First-principles data

Ta3Nb2VN3 (Cm) / r2SCAN / calculated band gap: 0.00 eV